Ge(100)-(2×1), with one OH and one H on each dimer, and every OH on the same side of the row, band of the N-C stretch of CH3 bonded to N (mixed with the N-C stretch of CH2 bonded to C and N; the higher in wavenumber of 2 such; 3 modes per cell) at the reacting site after the step O-H* + Hf(NEtMe)4 → O-Hf(NEtMe)3* + HNEtMe, 1.3 nm² cell
functional: r2SCAN+rVV10
remark: the product may have lower forms
d_avg of the bonds involved in the stretching mode: 1.453 Å
Cartesian force constant of the bonded pair projected onto the bond axis: 19.8 eV/Å²
contribution of the assigned motion to the band: 42 %

(0001) face of beta-Si₃N₄ carrying 6.0 NH₂ sites and 6.0 NH sites per nm², band of the antisymmetric N-C stretch of CH3 bonded to N (mixed with the rock of CH3 bonded to N; 2 modes per cell) at the reacting site after the step N-H* + HfCp(NMe2)3 → N-Hf(C5H5)(NMe2)2* + HNMe2, slab model with a cell area of 1.5 nm²
functional: PBEsol
remark: the product may have lower forms
d_avg of the bonds involved in the stretching mode: 1.446 Å

(101)-oriented alpha-cristobalite SiO₂ with 4.9 Q3 Si-OH surface sites per nm², band of the Si-O stretch of OH bonded to Si (mixed with the bend of OH bonded to Si; motion of the slab's own bonds; the higher in wavenumber of 2 such; 4 modes per cell) at the reacting site after the step O-H* + Si(nPr)(OMe)3 → O-Si(nPr)(OMe)2* + MeOH, slab model with a cell area of 1.6 nm²
functional: r2SCAN+rVV10
remark: the product may have lower forms
d_avg of the bonds involved in the stretching mode: 1.619 Å
Cartesian force constant of the bonded pair projected onto the bond axis: 27.8 eV/Å²
contribution of the assigned motion to the band: 54 %

hydroxyl-covered (0001) face of alpha-Al₂O₃ with 15.3 bridged OH groups/nm², band of the O-H stretch of OH bonded to two Al (one mode per cell) at the reacting site after the step O-H* + O-Hf(OH)3* → (O)2Hf(OH)2* + H2O (earlier: HfCl4 binds at O-H and loses Cl as HCl, then H2O replaces the grafted group's Cl with OH, releasing HCl (three times)), slab model with a cell area of 1.4 nm²
functional: rev-vdW-DF2
remark: the product may have lower forms
d_avg of the bonds involved in the stretching mode: 0.973 Å

bare Ir(111), band of the Al-Cl stretch of Cl bonded to Al (one mode per cell) at the reacting site after the step AlCl3 → AlCl2* + Cl*, 1.0 nm² cell
functional: PBEsol
remark: the product may have lower forms
d_avg of the bonds involved in the stretching mode: 2.097 Å

amorphous InGaZnO4 with 6.9 OH per nm², band of the Mo-O stretch of O bonded to Ga and Mo (the higher in wavenumber of 2 such; one mode per cell) at the reacting site after the step O-MoO2Cl* + H2O → O-MoO2(OH)* + HCl (earlier: MoO2Cl2 binds at O-H and loses Cl as HCl), 1.2 nm² cell
functional: r2SCAN+rVV10
remark: one small patch, and a learned potential made the glass; the product may have lower forms
d_avg of the bonds involved in the stretching mode: 1.735 Å
Cartesian force constant of the bonded pair projected onto the bond axis: 39.7 eV/Å²

clean Si(001)-2×1, band of the antisymmetric Si-Cl stretch of Cl bonded to Si (one mode per cell) at the reacting site after the step SiCl2(g) → SiCl2* (at neighbouring atoms of two dimers in one row (bare Ge and bare Ge)), 2.4 nm² cell
functional: r2SCAN+rVV10
remark: the product may have lower forms
d_avg of the bonds involved in the stretching mode: 2.057 Å
Cartesian force constant of the bonded pair projected onto the bond axis: 14.2 eV/Å²

Ru(0001) with no preadsorbed species, band of the antisymmetric C-H stretch of CH3 bonded to Al and Ru (one mode per cell) at the reacting site after the step AlMe3 → AlMe2* + Me*, slab model with a cell area of 1.0 nm²
functional: r2SCAN+rVV10
remark: the product may have lower forms
d_avg of the bonds involved in the stretching mode: 1.100 Å
Cartesian force constant of the bonded pair projected onto the bond axis: 28.8 eV/Å²

Rh(111) with no preadsorbed species, band of the antisymmetric Co-C stretch of CH bonded to two C and Co (2 modes per cell) at the reacting site after the step CoCp(CO)2 → Co(C5H5)(CO)* + CO*, slab model with a cell area of 1.0 nm²
functional: PBEsol
remark: the product may have lower forms
d_avg of the bonds involved in the stretching mode: 2.056 Å

hydroxylated monoclinic HfO2(-111), with 2.3 terminal OH and 2.3 bridging OH per nm², band of the Si-O stretch of O bonded to three Hf and Si (mixed with the Hf-O stretch of O bonded to Hf and Si; one mode per cell) at the reacting site after the step O-H* + Si(nPr)Cl3 → O-Si(nPr)Cl2* + HCl, 1.3 nm² cell
functional: r2SCAN+rVV10
remark: the product may have lower forms
d_avg of the bonds involved in the stretching mode: 1.787 Å
Cartesian force constant of the bonded pair projected onto the bond axis: 6.9 eV/Å²
contribution of the assigned motion to the band: 37 %

Si₀.₅Ge₀.₅(100), dimers OH-terminated on Si and H-terminated on Ge, alternating sides along the row, band of the O-H stretch of OH bonded to Si (3 modes per cell) at the reacting site before the step O-H* + HfCl4 → O-HfCl3* + HCl, slab model with a cell area of 1.2 nm²
functional: r2SCAN+rVV10
remark: one random arrangement of the alloy
d_avg of the bonds involved in the stretching mode: 0.962 Å
Cartesian force constant of the bonded pair projected onto the bond axis: 49.6 eV/Å²

hydroxylated hexagonal La₂O₃(0001) surface with 10.0 OH/nm², band of the O-H stretch of hydrogen-bonded OH bonded to three La (one mode per cell) at the reacting site after the step O-H* + O-HfCl3* → (O)2HfCl2* + HCl (earlier: HfCl4 binds at O-H and loses Cl as HCl), slab model with a cell area of 1.2 nm²
functional: rev-vdW-DF2
remark: one of several forms of this termination; the product may have lower forms
d_avg of the bonds involved in the stretching mode: 0.990 Å